Computed values

AlBN2(102) surface (space group I-42d)
functional: r²SCAN
surface energy: 2.10 J/m²

AlN(160) surface (space group Pmn21)
functional: r²SCAN
surface energy: 2.44 J/m²